rev-vdW-DF2//r²SCAN+rVV10 run on Nb(NMe2)5 adsorbed on α-cristobalite SiO2(101) with 4.9 single silanols per nm², associative (non-dissociative) adsorption at 0.61 nm⁻² (remark: the same calculation in r2SCAN+rVV10 missed its lab check) finished: E_slab+ads − E_slab − E_ads,free = -0.80 eV